DFT results

[r2SCAN+rVV10] La4As2S9 [No. 60]: field gradient Vzz (As) = -17.1 ×10²¹ V/m², field gradient's asymmetry (As) = 0.02, quadrupole coupling size (As) = 129 MHz, highest NQR line (As) = 64.3 MHz
[r²SCAN] Hf4AuC2Sb [No. 187]: unscreened plasma energy of free electrons = 3.89 eV, least unscreened plasma energy over polarisations = 3.12 eV, lowest plasmon = 17.66 eV, plasmonic quality −ε1/ε2 at 633 nm = 0.30, sunlight absorbed by an opaque piece = 41 %, daylight through a 10 nm film = 33 %
[r2SCAN+rVV10] C14H10AgN5O3S2 [P2/c]: distance to the next valence band = 0.00 eV
[r²SCAN] strontium lanthanum palladium phosphide SrLaPd2P2 [No. 164]: mean Bader charge (Sr) = 1.44 e, mean Bader charge (La) = 1.69 e, mean Bader charge (Pd) = -0.56 e, mean Bader charge (P) = -1.00 e
[r²SCAN] Mg-Nb-Rh compound Mg5NbRh6 [No. 65]: states at the Fermi level = 0.39 per eV per atom
[r2SCAN+U] Na2BaMn(PO4)2 [No. 164]: density = 3.97 g/cm³
[r²SCAN] Rh-Pd-Ag-In compound RhPd2AgIn4 [No. 166]: volume = 17.7 Å³/atom
[r²SCAN] Ti-Fe-Zn compound Ti8FeZn3 [No. 123]: field gradient Vzz (Fe) = -0.31 ×10²¹ V/m², field gradient's asymmetry (Fe) = 0.00
[r²SCAN] CaPd2Al3 [P6/mmm]: resistivity times mean free path along worst axis = 11.7 ×10⁻¹⁶ Ω m²
[r²SCAN] tantalum indium carbide Ta4InC3 [No. 194]: states at the Fermi level per eV per atom of its element (Ta 5d) = 0.51, states at the Fermi level per eV per atom of its element (In 5s) = 0.055, states at the Fermi level per eV per atom of its element (In 5p) = 0.15, states at the Fermi level per eV per atom of its element (C 2p) = 0.095
[r²SCAN] tantalum phosphide TaP3 [No. 44]: field gradient Vzz (Ta) = 9.52 ×10²¹ V/m², field gradient's asymmetry (Ta) = 0.18, quadrupole coupling size (Ta) = 730 MHz, highest NQR line (Ta) = 156 MHz
[r²SCAN] Pd6CuZn [P4/mmm]: absorption of a small sphere in water (400 to 700 nm) = 18 μm²/μm³, absorption of a small sphere in water (700 to 1350 nm) = 4.0 μm²/μm³